Compound  System  Theory  Remark  Activation energy from the local Arrhenius slope for gaseous product desorption at 250 °C [eV]  Base-10 logarithm of the product desorption rate constant in s⁻¹ at 250 °C
amorphous SiO2 surface bearing 4.1 OH groups per nm²  reaction O-H* + Ir(acac)3 → O-Ir(acac)2* + Hacac (Ir(acac)3 = tris(acetylacetonato)iridium) at a full inhibitor layer of (dimethylamino)trimethylsilane (bound by SiMe3(NMe2) + H* → SiC3H9* + C2H7N; 2.8 per nm²), less one molecule per cell,, 1.45 nm² slab cell, gas phase at 10 Pa  transition-state theory on rev-vdW-DF2//r2SCAN+rVV10  not checked against measurements; one patch of a glass that a learned potential made; the slab has a lower form; with estimated vibrations  0.65  11.5